formula  case  functional  remark  lattice thermal conductivity at 200 K [W/(m K)]  lattice thermal conductivity at 400 K [W/(m K)]  lattice thermal conductivity at 600 K [W/(m K)]
4H-carborundum  Al replacing C, polytype 4H, C h-site, defect charge +1, spin 2S = 2, no carrier-phonon scattering, N_def = 1×10²⁰ cm⁻³, orientational average  PBEsol (partly with r2SCAN force constants) + T-matrix and Boltzmann transport  the same calculation in r2SCAN missed its lab check on dopants that give free carriers; the defect's scattering is probably a little low; leaves out scattering by the defect's spin or reorientation; from a small supercell, whose images affect the defect strongly; sensitive to a small gap between the defect's levels  219  105  74.1